DFT results

When La₆YAg₂ (C2/m, monoclinic) is calculated with r2SCAN, the NN Y–Ag separation is 3.04 Å, the NN La–Ag separation is 3.22 Å and the dNN(La–La) is 3.46 Å.